Simulation summary

Crystal; System; Method; Isotropic ¹³C hyperfine coupling constant [MHz]; ¹³C anisotropic hyperfine parameter b (A∥ = a + 2b) [MHz]; net spin within the atom's Voronoi cell [electrons]
3C-silicon carbide; P incorporated on the Si sublattice neighboring a missing C atom (P_Si–v_C), 3C polytype, charge +2, spin 1/2, about C3v symmetry, nucleus: C with 4 Si at 1.84 to 1.91 Å, 4.87 Å from the atom with the most spin, mean of 3 alike; DD-PBE0 on HSE06 geometries; 8.73; 3.40; 0.031
cubic diamond (carbon); substitutional Ge neighboring a C self-interstitial (Ge_C–Cᵢ), charge -1, spin 1/2, about Cs symmetry, nucleus: C with 4 C at 1.44 to 1.58 Å, 2.22 Å from the atom with the most spin, mean of 2 alike; DD-PBE0 on HSE06 geometries; 67.6; 5.33; 0.040